First-principles data

Q: What does ωB97M-V/SMD//B3LYP-D4 give for neutral Y–O bond hydrolysis in Y(OH)2(H2O)–OY(OH)2(H2O) (Y2O3 cluster model) in water (3 further explicit waters, in pure water, hydrolysis) (remark: this method missed its lab check; the change with temperature is unreliable; rough, as its top isn't a saddle; the metal has fewer neighbors than in many solids, so may react far more easily than its film; the metal may hold too few waters; ωB97M-V's barriers on metals are below measured ones; forms with a further bridge, which can be much lower, were left out)?
A: The ΔG‡ at 80 °C (maximum rise in G from the reactants or any prior minimum) is 39.1 kJ/mol, the log10 k (Eyring, per bond, k in s⁻¹, 80 °C, pure water) is 7.1, the ΔG‡ at 160 °C (maximum rise in G from the reactants or any prior minimum) is 39.7 kJ/mol and the log10 k (Eyring, per bond, k in s⁻¹, 160 °C, pure water) is 8.2.

Q: What does RPBE give for a single Hf self-diffusion hop by the vacancy mechanism in Hf2Si (I4/mcm) (3.11 Å jump with fractional vector 0.19, -0.19, -0.5) (remark: not checked against measurements)?
A: The migration energy Em is 1.73 eV.

Q: What does r²SCAN+rVV10 give for a free-standing (-111) film of 6 cation layers cut from monoclinic (P21/c) ZrO2 (bare, doped with 1 Ge for Zr per 44 Å² cell, dopants in the middle layers) (remark: not checked against measurements)?
A: The solution energy (rutile GeO2 consumed, monoclinic ZrO2 formed) is 1.156 eV per Ge and the absolute change on doping in the vacuum-level difference between the two faces is 0.00 eV.

Task: estimate the r²SCAN+rVV10 result for boron-doped wurtzite GaN (4.17% of cation sites) ((0001) film at -2% biaxial strain, one quasi-random Ga46B2N48 cell).
Answer: mean net Bader charge of Ga 1.67 e, mean net Bader charge of B 2.23 e and mean net Bader charge of N -1.69 e